Simulation summary

MACE-MPA-0 (machine-learned potential) predicts that Zn2GeSnAs4 (space group I-42m) has a volume of 24.8 Å3/atom.
DFT-PBEsol gives HgFeC4N4S4 (space group I-4) an electronic density of states near the Fermi level (within about 0.4 eV) of 0.197 states/eV per atom, a spin polarization P close to the Fermi level of -99.98 % and a highest spin moment of any atom of 3.324 Bohr magnetons.
DFT-PBEsol gives monoclinic Ba2MnP2O8 (space group C2/m) (+1.6% equibiaxial strain in (001), other strain components zero) (remark: doubtful) a hole effective mass (harmonic mean over directions) of 1.855 mₑ.
DFT-HSE06 predicts that monoclinic IrNiCu2 (space group C2/m) has an electronic density of states near the Fermi level (within about 0.2 eV) of 0.349 states/eV per atom and an average Fermi velocity of 5.982 10⁵ m/s.
TM gives orthorhombic Bi3NbO7 (space group C222_1) ((010) in-plane biaxial strain of +2.4%) an electron effective mass m* of 0.61 mₑ.
DFT-r2SCAN gives hexagonal ScNbNi4Al2 (space group P-6m2) a bulk elastic modulus of 155 GPa.
DFT-PBEsol gives tetragonal NaCuC2 (space group P4/mmm) a C13 of 3.05 GPa, a C33 of 458.4 GPa, a C44 of 3.07 GPa, a 50th-percentile optical transition energy of 3.800 eV and a ν (Hill average) of 0.289.
optB88-vdW gives trigonal Pd2TeSe6 (space group P-31m) a bulk elastic modulus of 58 GPa.